r²SCAN+rVV10 predicts that (0001)-oriented wurtzite-type Al₀.₈₆B₀.₁₄N between Ru(0001) electrodes at zero bias (8 cation planes thick, ordered alloy with zigzag chains of the rarer cation, hcp Ru strained to fit the film, single domain, at the interface that the polarization points away from) (remark: not checked against measurements; an interface reacted) has an area-normalised count of contacts from film nitrogen to electrode ruthenium of 17.9 per nm², a shortest N(film)–Ru(electrode) distance of 2.14 Å, an average length of interfacial contacts between N atoms of the film and Ru atoms of the electrode of 2.25 Å, an area-normalised count of contacts from film aluminum to electrode ruthenium of 19.7 per nm², a shortest Al(film)–Ru(electrode) distance of 2.76 Å and an average length of interfacial contacts between Al atoms of the film and Ru atoms of the electrode of 2.91 Å.